First-principles data

Ba4Pt2Sn in No. 122 by DFT (r2SCAN) -> total magnetic moment per atom 0.00 Bohr magnetons per atom